Computed values

* parallel bilayer of WSi2N4 on MoSi2N4 in AbBcBbA CaAbAaC stacking, anion positions in capital letters, lowest plane first, strained to remove the lattice mismatch: r2SCAN+rVV10 (remark: not checked against measurements) energy relative to AbBcBbA BcCaCcB stacking -0.04 meV per unit cell, interlayer spacing between the facing atomic planes 2.994 Å, electrostatic potential step (vacuum above minus below) -131.1 mV, interlayer shear mode of rigid layers 17.1 cm-1, interlayer breathing mode of rigid layers 31.3 cm-1, electron transfer from the lower layer to the upper 2.63 ×10¹² cm⁻²
* parallel bilayer of WSi2N4 in AbBcBbA AbBcBbA stacking, bottom-up stacking notation, uppercase anions: rev-vdW-DF2 (remark: not checked against measurements; sensitive to the choice of valence shells) energy relative to AbBcBbA BcCaCcB stacking 57.38 meV per unit cell, interlayer spacing between the facing atomic planes 3.483 Å